DD-PBE0 on HSE06 geometries predicts that Sn on Hf's site next to Ti on Hf's site in monoclinic HfO2 in P21/c (charge -1, spin 1/2, about C1 symmetry, nucleus: Hf with 7 O at 2.05 to 2.25 Å, 3.38 Å from the atom with the most spin) has a Voronoi atomic spin population ρ of 0.003 electrons.

DD-PBE0 on HSE06 geometries predicts that Si-site Mg in β-silicon carbide (3C polytype, charge 0, spin 1, about C3v symmetry, nucleus: Si with 4 C at 1.89 Å, 3.43 Å from the atom with the most spin, mean of 3 alike) has a Voronoi atomic spin population ρ of -0.001 electrons.

DD-PBE0 on HSE06 geometries gives a substitutional S impurity adjacent to interstitial Ni in diamond cubic silicon (charge +1, spin 1/2, about C1 symmetry, nucleus: Si with 1 S at 2.32 Å and 3 Si at 2.34 to 2.37 Å, 4.21 Å from the atom with the most spin) a Voronoi atomic spin population ρ of 0.056 electrons.